Simulation summary

Compound; Symmetry; System; Theory; Remark; Result
KTl4Br5; Immm; Se substituting for Br (site 1 of 3), 1 in 15; LAK; doubtful: it includes the strain energy of another functional's geometry; substitution energy E_sub 2.86 eV
Cu2HgSiS2Te2; P1; -; r2SCAN-L; -; computed Eg 0.35 eV
A15 Nb₃Al; Pm3̄n; tungsten incorporated on the aluminum sublattice, 1 in 8; HSE12; -; DOS within ~0.4 eV of EF 0.810 states/eV per atom
InAl₇P₂As₆; R3m; neutral aluminum vacancy (site 7 of 7), 48-atom cell, from the pure elements; PET-OMat-S (machine-learned potential); -; defect formation enthalpy ΔHf 3.88 eV